Simulation summary

We ran DFT (r2SCAN) on tetragonal W<sub>17</sub>GaP<sub>2</sub> (tungsten gallium phosphide) (P4/mmm, #123) and found that its calculated electronic band gap is 0.00 eV. We ran r2SCAN+rVV10 on orthorhombic ZnAl<sub>4</sub>Se<sub>3</sub> (zinc aluminum selenide) (Pmn2<sub>1</sub>, #31) and found that its elastic shear modulus is 23 GPa and its E-modulus is 60 GPa.